Q: What does PBEsol give for the band of the bend of OH bonded to Si (mixed with the Si-O stretch of OH bonded to Si; motion of the slab's own bonds; the 2nd highest in wavenumber of 3 such; one mode per cell) at the reacting site before the step O-H* + O-Si(nPr)Cl2* → (O)2Si(nPr)Cl* + HCl (earlier: Si(nPr)Cl3 binds at O-H and loses Cl as HCl) on amorphous SiO2 with 4.1 OH per nm² (1.5 nm² cell) (remark: not checked against measurements; one small patch, and a learned potential made the glass)?
A: The infrared intensity (per cell, field normal to the surface) is 120 km/mol.

Q: What does r2SCAN+rVV10 give for the band of the symmetric Si-C stretch of CH3 bonded to Si (mixed with the symmetric Si-O stretch of O bonded to two Si; one mode per cell) at the reacting site after the step O-H* + SiMe3(NMe2) → O-SiMe3* + HNMe2 on Si(111) with a full monolayer of OH groups in on-top sites (cell area 1.2 nm²) (remark: not checked against measurements; an idealized termination; the product may have lower forms)?
A: The infrared intensity (per cell, field normal to the surface) is 1.3 km/mol.

Task: estimate the rev-vdW-DF2 result for the band of the O-H stretch of weakly hydrogen-bonded OH bonded to Ga (one mode per cell) at the reacting site before the step O-H* + WF6 → O-WF5* + HF on OH-terminated amorphous InGaZnO$_4$ (6.9 OH nm⁻²) (cell area 1.2 nm²) (remark: not checked against measurements; one small patch, and a learned potential made the glass).
Answer: infrared intensity (per cell, field normal to the surface) 6.0 km/mol

Task: estimate the PBEsol result for the band of the C-C stretch of CH bonded to two C (mixed with the Si-C stretch of C bonded to two C and Si; bend of CH bonded to two C; the 3rd highest in wavenumber of 3 such; one mode per cell) at the reacting site after the step N-H* + SiPh(OMe)3 → N-SiPh(OMe)2* + MeOH on β-Si$_3$N$_4$(0001) with 6.0 NH$_2$/nm² and 6.0 NH/nm² (cell area 1.5 nm²) (remark: not checked against measurements; the product may have lower forms; rough, from few k-points).
Answer: infrared intensity (per cell, summed over both in-plane directions) 41 km/mol

Task: estimate the PBEsol result for the band of the antisymmetric N-H stretch of NH2 bonded to Mo and N (one mode per cell) at the reacting site after the step N2H4 → NHNH2* + H* (N2H4 dissociates at a bond to H) on bare Mo(110) (1.1 nm² cell) (remark: not checked against measurements; the product may have lower forms).
Answer: infrared intensity (per cell, field normal to the surface) 0.0 km/mol

Q: What does r2SCAN+rVV10 give for the band of the C-C stretch of CH bonded to two C and Ru (mixed with the bend of CH bonded to two C and two Ru; the 2nd highest in wavenumber of 4 such; one mode per cell) at the reacting site after the step RuCp2 → C10H9Ru* + H* (RuCp2 dissociates at a C-H bond of a ring) on bare Ru(0001) (1.0 nm² cell) (remark: not checked against measurements; the product may have lower forms)?
A: The infrared intensity (per cell, field normal to the surface) is 1.2 km/mol.

Q: What does PBEsol give for the band of the Hf-O stretch of OH bonded to Hf (mixed with the motion of the slab's own bonds; 3 modes per cell) at the reacting site before the step O-H* + O-Hf(OH)3* → (O)2Hf(OH)2* + H2O (earlier: HfCl4 binds at O-H and loses Cl as HCl, then H2O replaces the grafted group's Cl with OH, releasing HCl (three times)) on α-Al$_2$O$_3$(0001) (hydroxylated, bridging OH: 15.3 nm⁻²) (cell area 1.4 nm²) (remark: not checked against measurements; less sure, as it couples to atoms that were held)?
A: The infrared intensity (per cell, field normal to the surface) is 23 km/mol.

Task: estimate the PBEsol result for the band of the rock of CH2 bonded to Al and C (mixed with the Al-C stretch of CH2 bonded to Al and C; the lower in wavenumber of 2 such; one mode per cell) at the reacting site after the step O-H* + AlEt3 → O-AlEt2* + C2H6 on hydroxylated (-111) face of monoclinic-phase HfO$_2$ with singly coordinated OH at 2.3 nm⁻² and bridging OH at 2.3 nm⁻² (cell area 1.3 nm²) (remark: not checked against measurements; the product may have lower forms; rough, from few k-points).
Answer: infrared intensity (per cell, summed over both in-plane directions) 120 km/mol